1. amorphous-phase Ga2O3, Ga atom (bonded to 5 O; 2.94 Å from the defect) at interstitial H (charge -1; as a hydroxyl; nearest metals Ga at 2.4 Å, Ga at 2.6 Å, Ga at 2.8 Å, Ga at 2.8 Å and Ga at 2.9 Å): r2SCAN meta-GGA (remark: such values missed their lab check; a learned potential made the glass; metals trap two of the electrons) quadrupole coupling C_Q of ⁷¹Ga 19.8 MHz, field-gradient asymmetry η 0.23
2. amorphous In-Ga-Zn-O (In:Ga:Zn = 2:3:1), Ga atom (bonded to 5 O; to 4 O without the defect; 3.99 Å from the defect) at an O vacancy (charge +2; the missing O was bonded to 1 In and 2 Ga; nearest metals Ga at 1.9 Å, Ga at 2.3 Å, In at 2.5 Å, In at 3.0 Å and Ga at 3.2 Å): LAK on r2SCAN geometries (remark: such values missed their lab check; a learned potential made the glass) quadrupole coupling C_Q of ⁷¹Ga -21.5 MHz
3. amorphous Ga-Zn-O with Ga:Zn = 2:1, Ga atom (bonded to 5 O; to 4 O without the defect; 3.93 Å from the defect) at an O vacancy (charge 0; the missing O was bonded to 2 Ga and 2 Zn; nearest metals Zn at 2.1 Å, Ga at 2.2 Å, Ga at 2.2 Å, Zn at 2.3 Å and Ga at 3.5 Å): r2SCAN meta-GGA (remark: such values missed their lab check; a learned potential made the glass; the sign means little, as η is near 1) quadrupole coupling C_Q of ⁷¹Ga -14.0 MHz, field-gradient asymmetry η 0.92
4. amorphous In-Ga-O with In:Ga = 1:5, Ga atom (bonded to 5 O; 3.40 Å from the defect) at interstitial H (charge -1; as a hydroxyl; nearest metals Ga at 2.3 Å, Ga at 2.8 Å, Ga at 2.8 Å, Ga at 2.8 Å and Ga at 3.2 Å): r2SCAN meta-GGA (remark: such values missed their lab check; a learned potential made the glass; the structure isn't a minimum in HSE06; metals trap two of the electrons, and in HSE06 such forms are almost never as stable as charge +1) quadrupole coupling C_Q of ⁷¹Ga 15.4 MHz, field-gradient asymmetry η 0.22
5. amorphous Ga-Zn-O with Ga:Zn = 5:1, Ga atom (bonded to 4 O; 3.29 Å from the defect) at an O vacancy holding one H (charge +1; as H on metal; the missing O was bonded to 2 Ga and 1 Zn; nearest metals Ga at 2.0 Å, Ga at 2.0 Å, Zn at 2.6 Å, Ga at 3.1 Å and Ga at 3.3 Å): LAK on r2SCAN geometries (remark: such values missed their lab check; a learned potential made the glass) quadrupole coupling C_Q of ⁷¹Ga 18.2 MHz
6. amorphous In-Ga-Zn-O (In:Ga:Zn = 1:4:1), Ga atom (bonded to 4 O; 3.08 Å from the defect) at an O vacancy with one H 2.0 Å away (charge -1; as H on metal; the missing O was bonded to 1 In and 2 Ga; the metals nearest to the vacant site are Ga at 1.5 Å, In at 1.6 Å, Ga at 2.3 Å, Ga at 3.3 Å and Zn at 3.6 Å): LAK on r2SCAN geometries (remark: such values missed their lab check; a learned potential made the glass; metals trap two of the electrons, and in HSE06 such forms are almost never as stable as charge +1) quadrupole coupling C_Q of ⁷¹Ga 20.1 MHz
7. amorphous In-Ga-O with In:Ga = 1:2, Ga atom (neighbours O at 1.82, 1.84, 1.85 and 1.87 Å; nearest metal Ga at 3.01 Å; 2.05 Å from the defect) at an O vacancy (charge +2; the missing O was bonded to 1 In and 2 Ga; nearest metals Ga at 2.0 Å, Ga at 2.1 Å, In at 2.2 Å, Ga at 3.3 Å and Ga at 3.5 Å): HSE06 on r2SCAN geometries (remark: such values missed their lab check; a learned potential made the glass) quadrupole coupling C_Q of ⁷¹Ga 16.3 MHz, field-gradient asymmetry η 0.44
8. amorphous Ga-Zn oxide (Ga:Zn = 1:1), Ga atom (bonded to 4 O; 3.46 Å from the defect) at interstitial H (charge +1; as a hydroxyl; nearest metals Ga at 2.3 Å, Zn at 2.4 Å, Zn at 2.5 Å, Ga at 2.7 Å and Ga at 2.8 Å): LAK on r2SCAN geometries (remark: such values missed their lab check; a learned potential made the glass) quadrupole coupling C_Q of ⁷¹Ga 36.2 MHz